First-principles data

According to r²SCAN, PdInSn2 in P21/m has a reflectance (450 nm) of 71 %, a reflectance (550 nm) of 70 %, a reflectance (633 nm) of 71 % and a reflectance (650 nm) of 72 %.

According to r²SCAN, TiVCAs in P-6m2 has a reflectance (450 nm) of 41 %, a reflectance (550 nm) of 51 %, a reflectance (633 nm) of 54 % and a reflectance (650 nm) of 56 %.

At the r²SCAN level, Zr4CuZn in I422 shows a reflectance (450 nm) of 53 %, a reflectance (550 nm) of 59 %, a reflectance (633 nm) of 64 % and a reflectance (650 nm) of 65 %.

At the r²SCAN level, Y2Ag6Al in P-3m1 shows a reflectance (450 nm) of 59 %, a reflectance (550 nm) of 77 %, a reflectance (633 nm) of 79 % and a reflectance (650 nm) of 79 %.

According to r²SCAN, Ba3Zn2Ge2 in C2/m has a reflectance (450 nm) of 39 %, a reflectance (550 nm) of 43 %, a reflectance (633 nm) of 43 % and a reflectance (650 nm) of 43 %.

At the r²SCAN level, Zr3Ni6Ga2 in Im-3m shows a reflectance (450 nm) of 57 %, a reflectance (550 nm) of 62 %, a reflectance (633 nm) of 67 % and a reflectance (650 nm) of 67 %.

According to r²SCAN, Rh2AuAl in P4/mmm has a reflectance (450 nm) of 58 %, a reflectance (550 nm) of 56 %, a reflectance (633 nm) of 57 % and a reflectance (650 nm) of 57 %.

At the r²SCAN level, Pt8SiB2 in C2/m shows a reflectance (450 nm) of 55 %, a reflectance (550 nm) of 58 %, a reflectance (633 nm) of 57 % and a reflectance (650 nm) of 57 %.

According to r²SCAN, Mn2WSi in P4/mmm has a reflectance (450 nm) of 62 %, a reflectance (550 nm) of 59 %, a reflectance (633 nm) of 58 % and a reflectance (650 nm) of 57 %.

According to r²SCAN, Zr2NbZn6 in P6/mmm has a reflectance (450 nm) of 45 %, a reflectance (550 nm) of 51 %, a reflectance (633 nm) of 52 % and a reflectance (650 nm) of 53 %.

According to r²SCAN, La3Rh8In in R3m has a reflectance (450 nm) of 52 %, a reflectance (550 nm) of 60 %, a reflectance (633 nm) of 64 % and a reflectance (650 nm) of 65 %.

According to r²SCAN, Ag2Ga6Al in P-6m2 has a reflectance (450 nm) of 93 %, a reflectance (550 nm) of 91 %, a reflectance (633 nm) of 90 % and a reflectance (650 nm) of 91 %.

According to r²SCAN, Zr3NiCuAuAl3 in P-6 has a reflectance (450 nm) of 51 %, a reflectance (550 nm) of 52 %, a reflectance (633 nm) of 55 % and a reflectance (650 nm) of 56 %.

At the r2SCAN+rVV10 level, GeTeSe in C2/m shows a reflectance (450 nm) of 33 %, a reflectance (550 nm) of 32 %, a reflectance (633 nm) of 31 % and a reflectance (650 nm) of 31 %.

According to r²SCAN, Co3Sn2Se2 in R-3m has a reflectance (450 nm) of 45 %, a reflectance (550 nm) of 45 %, a reflectance (633 nm) of 46 % and a reflectance (650 nm) of 47 %.

According to r²SCAN, LaIrGe2 in Cmcm has a reflectance (450 nm) of 41 %, a reflectance (550 nm) of 44 %, a reflectance (633 nm) of 49 % and a reflectance (650 nm) of 49 %.